First-principles data

We ran r²SCAN on the (10-10) surface of LaPd2Hg3 (space group P6/mmm) and found that its WF is 3.97 eV.
We ran r²SCAN on the ScHf2Ta3C6(10-1) surface (space group C2/m) and found that its WF is 3.57 eV.
When the (001) surface of CaNi2Si2 (space group I4/mmm) (no spin) is calculated with r²SCAN, the WF is 2.30 eV.
When the (100) surface of Sr2CaGa8 (space group Immm) is calculated with r²SCAN, the WF is 3.56 eV.
When the Sc3Sb2S(10-12) surface (space group P-3m1) is calculated with r2SCAN+rVV10, the WF is 3.72 eV.
We ran r2SCAN+rVV10 on the ZnGaAl2(211) surface (space group P4/mmm) and found that its WF is 4.29 eV.
We ran r2SCAN+rVV10 on the Bi2As(010) surface (space group Imma) and found that its WF is 3.88 eV.
When the NaIn2S3(110) surface (space group Immm) is calculated with r2SCAN+rVV10, the WF is 3.83 eV.
We ran r²SCAN on the YNiZnSi2(110) surface (space group I-4m2) (NM calculation) and found that its WF is 4.14 eV.
When the (112) surface of ReMn2B (space group Cmcm) is calculated with r²SCAN, the WF is 4.57 eV.
We ran r²SCAN on the (111) surface of B2 CoAl (space group Pm-3m) and found that its WF is 4.43 eV.
We ran r²SCAN on the (10-10) surface of IrSb (space group P63/mmc) and found that its WF is 4.82 eV.